K2Si2O5 [#88] / PBE+D3(BJ) (remark: doubtful) / hole conductivity effective mass (directional harmonic mean): 5.625 m0
Pb2ZrTiO6 [#25], -1.6% equibiaxial strain in (001) / WC (remark: doubtful) / hole conductivity effective mass (directional harmonic mean): 0.494 m0
AuPSSe [R3m], at 3 GPa / revPBE (remark: doubtful: the gap is so narrow that the bands may be inverted) / hole conductivity effective mass (directional harmonic mean): 0.487 m0
Mn2GeMoO7 [#8] / DFT (PBEsol) / hole conductivity effective mass (directional harmonic mean): 1.623 m0 / maximum local spin moment: 4.310 μB